Computed values

PBE0-D3(BJ) gives gaseous SnH3(OtBu) a magnitude of the dipole moment of 1.18 D, a HOMO level of -7.39 eV, a computed ΔE$_{HOMO}$-LUMO of 6.99 eV, a vibrational zero-point energy of 382.1 kJ mol⁻¹, an absolute entropy at 298 K (standard state) of 400 J/(mol K) and a harmonic frequency of the mode with the highest IR intensity of 1932 cm-1.

PBE0-D3(BJ) gives gaseous PMe2(vinyl) a magnitude of the dipole moment of 1.24 D, a HOMO level of -6.28 eV, a computed ΔE$_{HOMO}$-LUMO of 5.94 eV, a vibrational zero-point energy of 310.5 kJ mol⁻¹, an absolute entropy at 298 K (standard state) of 348 J/(mol K) and a harmonic frequency of the mode with the highest IR intensity of 955 cm-1.

PBE0-D3(BJ) gives gaseous SiCl4(NMe3) a magnitude of the dipole moment of 1.49 D, a HOMO level of -6.45 eV, a computed ΔE$_{HOMO}$-LUMO of 5.66 eV, a vibrational zero-point energy of 338.5 kJ mol⁻¹, an absolute entropy at 298 K (standard state) of 476 J/(mol K) and a harmonic frequency of the mode with the highest IR intensity of 621 cm-1.

scalar-relativistic r2SCAN gives a pair of neutral V and In atoms in vacuum (lowest state found, positive when the dipole vector (− to +) points toward In) a permanent dipole moment (PDM) at R = 1.2 Å of -0.72 D, a permanent dipole moment (PDM) at R = 1.3 Å of -2.16 D, a permanent dipole moment (PDM) at R = 1.4 Å of -2.43 D, a permanent dipole moment (PDM) at R = 1.5 Å of -2.52 D, a permanent dipole moment (PDM) at R = 1.6 Å of -2.37 D and a permanent dipole moment (PDM) at R = 1.8 Å of -0.87 D.

PBE0-D3(BJ) predicts that gaseous CuI2 (remark: spin-orbit coupling is treated only roughly) has a magnitude of the dipole moment of 0.00 D, a HOMO level of -7.59 eV, a computed ΔE$_{HOMO}$-LUMO of 1.88 eV, a vibrational zero-point energy of 3.6 kJ mol⁻¹, an absolute entropy at 298 K (standard state) of 316 J/(mol K) and a harmonic frequency of the mode with the highest IR intensity of 332 cm-1.

ωB97X-D3(BJ) predicts that gaseous IrH2(acac)(CO)2 (acac: acetylacetonate) has a permanent electric dipole moment (μ) of 2.81 D.

ωB97M-V without VV10//ωB97X-D3(BJ) predicts that gaseous BHEt2 (name: diethylborane) has a magnitude of the dipole moment of 0.52 D.

ωB97M-V without VV10//ωB97X-D3(BJ) gives gaseous MoCl4 (name: molybdenum tetrachloride) a magnitude of the dipole moment of 0.00 D.